DFT results

The reaction O-HfCl3* + MeOH → O-HfCl2(OMe)* + HCl (co-reactant's ligand exchange; following O-H* + HfCl4 → O-HfCl3* + HCl; the grafted Hf is bonded to one O and one OH of the surface) on α-cristobalite SiO₂(101) surface with a single-silanol density of 4.9 nm⁻² (1.63 nm² cell) was studied in RPBE//r2SCAN+rVV10 (remark: not checked against measurements), where its adsorption energy before reaction (negative if bound) equals -0.45 eV, its reaction energy (from the separated reactants to the separated products) equals 0.19 eV, its reaction energy (from the separated reactants to the separated products, at the best site found) equals 0.18 eV, its reaction energy (from the separated reactants to the adsorbed products, before desorption) equals 0.23 eV and its desorption energy of the gaseous product equals -0.04 eV.
lithium niobate (#161) (LiNbO3-type structure, in tension along [2-1-10], other stresses relaxed) was studied in r²SCAN, where its transverse strain (along [01-10], at 1% tensile strain) equals -0.2 %, its transverse strain (along [01-10], at 2.5% tensile strain) equals -0.5 %, its transverse strain (along [01-10], at 5% tensile strain) equals -0.8 %, its transverse strain (along [01-10], at 6.2% tensile strain) equals -0.9 %, its transverse strain (along [01-10], at 7.5% tensile strain) equals -1.0 % and its transverse strain (along [01-10], at 8.1% tensile strain) equals -1.0 %.
BaPdSi3 (I4mm) (r2SCAN structure) was studied in HSE, where its mean Fermi velocity equals 8.78 ×10⁵ m/s.
Within r²SCAN, an In atom (neighbours O at 2.04, 2.06, 2.13, 2.18 and 2.31 Å; nearest metal Ga at 2.92 Å; 4.5 Å from the defect) at an O vacancy (charge +1; the missing O was bonded to 1 In and 3 Zn; nearest metals In at 2.1 Å, Zn at 2.1 Å, Zn at 2.4 Å, Zn at 3.0 Å and Zn at 3.1 Å) in low-density a-InGaZnO₄ (ρ = 4.75 g/cm³) (remark: not checked against measurements; a learned potential made the glass; it may ionize in a larger cell; this method's Ga and In couplings were 30 to 70% too small in two measured radicals; the isotropic part lacks core polarization; this form is never the stable one in HSE06) is found to have an isotropic ¹¹⁵In hyperfine coupling of 262 MHz, a principal ¹¹⁵In hyperfine value (smallest in size) of 258 MHz, a principal ¹¹⁵In hyperfine value (middle in size) of 258 MHz and a principal ¹¹⁵In hyperfine value (largest in size) of 269 MHz.
Within r2SCAN+rVV10//rev-vdW-DF2, the reaction Ru(Me-amd)2(CO)2(g) + 2 H2(g) → Ru(s) + 2 CH3CHNCH3(g) + C2H2(g) + 2 CO(g) + 2 NH3(g) (Me-amd: N,N'-dimethylacetamidinate) (remark: this method missed its lab check, putting depositions too far uphill) is found to have an electronic reaction energy of 3.94 eV, a reaction free energy with each gas at 1 bar (200 °C) of 0.85 eV, a reaction free energy with each gas at 1 bar (300 °C) of 0.21 eV and a reaction free energy with each gas at 1 bar (400 °C) of -0.41 eV.
the gas-phase reaction RuCp(allyl)(CO) + H2 → Ru(allyl)H(CO) + CpH was studied in PBE0-D3(BJ) (remark: not checked against measurements; the saddle lies below the separated products; oxidative addition wasn't searched), where its activation enthalpy at 298 K (one step, from separated reactants) equals 186.3 kJ/mol and its activation entropy at 298 K and 1 bar (one step, from separated reactants) equals -106 J/(mol K).
Mo(CO)6 adsorbed on a full inhibitor layer of butyltrihydroxysilane (bound by Si(nBu)(OH)3 + OH* → SiC4H11O3* + H2O; 3.6 per nm²) on amorphous Al2O3 with 7.2 OH per nm² (1.11 nm² cell) was studied in transition-state theory on r2SCAN+rVV10 (remark: not checked against measurements; one patch of a glass that a learned potential made; the reference layer relaxed to a lower form; the slab has a lower form; with estimated vibrations), where its log10 of the prefactor of molecular desorption in s⁻¹ (250 °C) equals 16.4.
A surface Mg atom (bonded to 5 O, and to O of the adsorbate; 0.1 Å above the adsorbate-free surface's top heavy atom; one of 2 alike) beside reacted acetic acid (split into C2H3O2 (on Mg) and H (on O)) on bare MgO(100) (coverage 0.71 per nm²) was studied in PBEsol ΔSCF on r2SCAN+rVV10 geometries (remark: its calibration, in a metal, may not carry over; other products may be lower), where its core-level Mg 2p3/2 binding energy (from the vacuum level of the adsorbate-free surface, calibrated to one measured line) equals 53.65 eV.